rev-vdW-DF2//r2SCAN+rVV10 run on clean (10-10) facet of wurtzite-structure ZnO, reaction ZnCl2(N2H4)2* + 2 H* (on O) → Zn vacancy holding 2 H + ZnCl2(N2H4)2(g) at a top Zn atom (originally bonded to 3 O), 1.34 nm² cell (remark: not checked against measurements; a state may be metastable; the last uptake includes an O atom's return to its site) finished: desorption energy (E_des) of the etch product = 3.24 eV
ωB97M-V//r2SCAN+rVV10 run on fluorinated monoclinic HfO2(-111) surface at a F coverage of 18.3 nm⁻², reaction Hf(dmae)2* + 2 F* → Hf vacancy + HfF2(dmae)2(g) (dmae = 2-dimethylaminoethoxide) at a top Hf atom (originally bonded to already come out onto the surface, 6.3 Å from its site, and has 6 F), in a rebuilt form of the surface, 1.31 nm² cell (remark: not checked against measurements; includes a rearrangement of the surface; the last uptake includes an O atom's return to its site; the surface has many rebuilt forms, and lower ones may exist; the surface is metastable, as it has a lower form) finished: desorption energy (E_des) of the etch product = 4.33 eV
ωB97M-V//r2SCAN+rVV10 run on NiCl2(10-14), reaction Ni(hfac)2* → Ni vacancy + Ni(hfac)2(g) at a top Ni atom (originally bonded to 5 Cl), 1.44 nm² cell (remark: not checked against measurements; a structure isn't fully relaxed; another spin state is close in energy; crowded by its periodic images) finished: desorption energy (E_des) of the etch product = 2.50 eV
HSE06-D3(BJ)//r2SCAN+rVV10 run on 5-coordinate surface site on α-AlF3(01-12), reaction Al(PMe3)* + 3 F* → Al vacancy + AlF3(PMe3)(g) at a top Al atom (originally bonded to 5 F), 1.92 nm² cell (remark: not checked against measurements) finished: desorption energy (E_des) of the etch product = 5.69 eV
rev-vdW-DF2//r2SCAN+rVV10 run on fluorinated α-Al2O3(0001), θ(F) = 15.3 nm⁻², reaction Al(hfac)2* + F* → Al vacancy + AlF(hfac)2(g) at a top Al atom (originally bonded to 3 O and 3 F), 1.37 nm² cell (remark: not checked against measurements) finished: desorption energy (E_des) of the etch product = 1.46 eV
RPBE//r2SCAN+rVV10 run on (-111) face of β-ZrF4, reaction Zr(CH3)2* + 2 F* → Zr vacancy + ZrF2(CH3)2(g) at a top Zr atom (originally bonded to 6 F), 1.80 nm² cell (remark: not checked against measurements) finished: desorption energy (E_des) of the etch product = -0.13 eV
rev-vdW-DF2//r2SCAN+rVV10 run on β-ZrF4(100), reaction Zr(acac)2* + 2 F* → Zr vacancy + ZrF2(acac)2(g) at a top Zr atom (originally bonded to 6 F), 1.54 nm² cell (remark: not checked against measurements; crowded by its periodic images) finished: desorption energy (E_des) of the etch product = 3.33 eV
RPBE//r2SCAN+rVV10 run on clean (100) surface of NiO, reaction Ni(hfac)2* + 2 H* (on O) → Ni vacancy holding 2 H + Ni(hfac)2(g) at a top Ni atom (originally bonded to 5 O), 1.38 nm² cell (remark: not checked against measurements; a structure isn't fully relaxed; another spin state is close in energy; crowded by its periodic images) finished: desorption energy (E_des) of the etch product = -1.09 eV